Calculated properties

Task: estimate the r2SCAN+U result for CuMgSnVO6 (space group P2_1/c).
Answer: D<sub>calc</sub> 5.01 g/cm3

Task: estimate the r2SCAN+rVV10 result for InPS<sub>2</sub>Si (space group P6<sub>3</sub>/mmc).
Answer: D<sub>calc</sub> 3.97 g/cm3, energy relative to competing phases 300 meV atom⁻¹, cohesive energy per atom 3.73 eV atom⁻¹ and total DOS at the Fermi energy 0.24 per eV per atom

Task: estimate the DFT (r2SCAN) result for IrOs<sub>3</sub>U<sub>2</sub> (space group P6<sub>3</sub>/mmc).
Answer: D<sub>calc</sub> 19.27 g/cm3, energy relative to competing phases 75 meV atom⁻¹, cohesive energy per atom 7.34 eV atom⁻¹ and total DOS at the Fermi energy 1.18 per eV per atom

Task: estimate the DFT (r2SCAN) result for Fe<sub>4</sub>Ga<sub>2</sub>O<sub>9</sub> (space group P-3c1).
Answer: D<sub>calc</sub> 5.66 g/cm3, energy relative to competing phases 31 meV atom⁻¹ and cohesive energy per atom 5.12 eV atom⁻¹

Task: estimate the hybrid DFT (HSE06) result for CaK<sub>6</sub>PbS<sub>12</sub>Sc<sub>4</sub> (space group P-1).
Answer: D<sub>calc</sub> 3.01 g/cm3

Q: What does DFT (r2SCAN) give for IrLi<sub>4</sub>O<sub>4</sub> (space group C2/m)?
A: The D<sub>calc</sub> is 4.66 g/cm3, the energy relative to competing phases is 106 meV atom⁻¹ and the cohesive energy per atom is 4.36 eV atom⁻¹.

Q: What does r2SCAN+U give for CoIn<sub>2</sub>MnO<sub>6</sub> (space group Pm)?
A: The D<sub>calc</sub> is 6.35 g/cm3, the energy relative to competing phases is 88 meV atom⁻¹ and the total DOS at the Fermi energy is 0.07 per eV per atom.

Task: estimate the rev-vdW-DF2 result for PtSnSe3 (space group Pnma).
Answer: D<sub>calc</sub> 7.84 g/cm3, energy relative to competing phases 44 meV atom⁻¹ and total DOS at the Fermi energy 0.15 per eV per atom

Task: estimate the DFT (r2SCAN) result for Ba<sub>3</sub>GaN<sub>4</sub>Ti (space group C2/c).
Answer: D<sub>calc</sub> 5.36 g/cm3, energy relative to competing phases 48 meV atom⁻¹ and cohesive energy per atom 4.67 eV atom⁻¹

Task: estimate the DFT (r2SCAN) result for Hf<sub>2</sub>MnN<sub>5</sub>Ta (space group Cm).
Answer: D<sub>calc</sub> 9.70 g/cm3 and cohesive energy per atom 6.73 eV atom⁻¹

Q: What does DFT (r2SCAN) give for Ag<sub>2</sub>O<sub>5</sub>RuSc (space group P-1)?
A: The D<sub>calc</sub> is 5.72 g/cm3, the energy relative to competing phases is 57 meV atom⁻¹ and the cohesive energy per atom is 4.86 eV atom⁻¹.

Q: What does r2SCAN+rVV10 give for Bi<sub>2</sub>ZnZr (space group P6mm)?
A: The D<sub>calc</sub> is 9.00 g/cm3, the energy relative to competing phases is 336 meV atom⁻¹, the cohesive energy per atom is 3.16 eV atom⁻¹ and the total DOS at the Fermi energy is 0.59 per eV per atom.

Task: estimate the r2SCAN+rVV10 result for Nb<sub>2</sub>Te<sub>5</sub> (space group Pnma).
Answer: D<sub>calc</sub> 7.02 g/cm3, energy relative to competing phases 10 meV atom⁻¹, cohesive energy per atom 4.20 eV atom⁻¹ and total DOS at the Fermi energy 0.21 per eV per atom

Q: What does r2SCAN+rVV10 give for Nb<sub>2</sub>O<sub>7</sub>Sn (space group Cm)?
A: The D<sub>calc</sub> is 4.97 g/cm3, the energy relative to competing phases is 79 meV atom⁻¹ and the cohesive energy per atom is 6.25 eV atom⁻¹.

Q: What does DFT (r2SCAN) give for CsGe<sub>2</sub>K<sub>2</sub>LiSi<sub>2</sub> (space group Pnma)?
A: The D<sub>calc</sub> is 2.79 g/cm3, the energy relative to competing phases is 4 meV atom⁻¹ and the cohesive energy per atom is 2.89 eV atom⁻¹.

Q: What does DFT (r2SCAN) give for Zr2W3B3 (space group P-3m1)?
A: The D<sub>calc</sub> is 11.54 g/cm3, the energy relative to competing phases is 285 meV atom⁻¹, the cohesive energy per atom is 7.07 eV atom⁻¹ and the total DOS at the Fermi energy is 0.30 per eV per atom.

Task: estimate the r2SCAN+rVV10 result for Bi<sub>5</sub>Sn<sub>3</sub>Tb (space group Pm) (spin polarisation off).
Answer: D<sub>calc</sub> 8.56 g/cm3 and total DOS at the Fermi energy 0.162 per eV per atom

Q: What does DFT (r2SCAN) give for BaSnNbN3 (space group Cc)?
A: The D<sub>calc</sub> is 4.83 g/cm3, the energy relative to competing phases is 120 meV atom⁻¹ and the cohesive energy per atom is 5.12 eV atom⁻¹.

Q: What does DFT (r2SCAN) give for La2Y2MnFe3O12 (space group P21/c)?
A: The D<sub>calc</sub> is 6.16 g/cm3, the energy relative to competing phases is 26 meV atom⁻¹ and the cohesive energy per atom is 6.20 eV atom⁻¹.

Q: What does r2SCAN+rVV10 give for BiCu<sub>3</sub>O<sub>4</sub> (space group P-1)?
A: The D<sub>calc</sub> is 7.33 g/cm3, the energy relative to competing phases is 111 meV atom⁻¹ and the cohesive energy per atom is 4.11 eV atom⁻¹.

Task: estimate the r2SCAN+rVV10 result for N<sub>4</sub>Y<sub>3</sub>Zr<sub>2</sub> (space group P-3m1).
Answer: D<sub>calc</sub> 6.17 g/cm3, energy relative to competing phases 44 meV atom⁻¹, cohesive energy per atom 6.70 eV atom⁻¹ and total DOS at the Fermi energy 0.22 per eV per atom

Task: estimate the DFT (r2SCAN) result for Zr5TiN2 (space group Pmma).
Answer: D<sub>calc</sub> 6.33 g/cm3, energy relative to competing phases 29 meV atom⁻¹, cohesive energy per atom 6.36 eV atom⁻¹ and total DOS at the Fermi energy 0.58 per eV per atom

Q: What does r2SCAN+rVV10 give for MoO<sub>5</sub>Pt (space group P-1)?
A: The D<sub>calc</sub> is 7.74 g/cm3, the energy relative to competing phases is 24 meV atom⁻¹ and the cohesive energy per atom is 5.23 eV atom⁻¹.

Task: estimate the DFT (r2SCAN) result for LaO<sub>6</sub>Pd<sub>2</sub>V (space group P4<sub>2</sub>/nbc).
Answer: D<sub>calc</sub> 6.45 g/cm3, energy relative to competing phases 193 meV atom⁻¹ and cohesive energy per atom 5.40 eV atom⁻¹